Simulation summary

RS-DDH predicts that ScGe2TaO6 (Amm2) has a calculated band gap of 4.4 eV.
HSE06 gives SrAlO3 (Pm-3m) (+4.5% shear strain between [110] and [001]) a calculated band gap of 0.0 eV.
MVS gives Mg3Cd2HgTe6 (P3m1) a calculated band gap of 2.2 eV.
PBEsol predicts that ordered MgTe0.5S0.5 (Cm) has a calculated band gap of 2.1 eV.
vdW-DF2 gives Au2Cu2InSn (I4mm) a calculated band gap of 0.0 eV.
PBEsol predicts that ordered AlP0.8Sb0.2 (R3m) (+0.5% biaxial strain in the (0001) plane) has a calculated band gap of 0.0 eV.
GW (G0W0@r²SCAN) gives GaAlSeS (P3m1) (-3% biaxial strain in the (0001) plane, other dimensions held) a calculated band gap of 2.4 eV.
HSE12s+SOC gives Pb8SSe3Te4 (R-3m) a calculated band gap of 0.2 eV.
HSE06 gives CrNiF6 (R-3) a calculated band gap of 2.7 eV.
HSE06 gives ZrIrCuAl (F-43m) a calculated band gap of 0.0 eV.
Experiment gives BeS (F-43m) a band gap of 5.5 eV. HSE06+D3(BJ) predicts that wurtzite BeS (P6_3mc) has a calculated band gap of 4.6 eV.
r2SCAN gives Ba2MnZn2P2O2 (I4/mmm) a calculated band gap of 0.0 eV.
evGW0@r²SCAN predicts that Na2MgHgF6 (R3) (-0.5% uniaxial strain along [1-100]) has a calculated band gap of 7.1 eV.
HSE06 gives ordered In0.875Al0.125N (P3m1) a calculated band gap of 0.9 eV.
Experiment gives unstrained TiN (rock-salt (B1), Fm-3m) a band gap of 0 eV (a metal, no gap). HISS gives osbornite (TiN) (-2.4% biaxial strain in the (111) plane) a calculated band gap of 0.0 eV.
HSE06 predicts that ZrPd5Ga (P4/mmm) has a calculated band gap of 0.0 eV.